Calculated properties

intermetallic Sr3LaIr8 (R3m) | r²SCAN | ΔE_f -0.4 eV atom⁻¹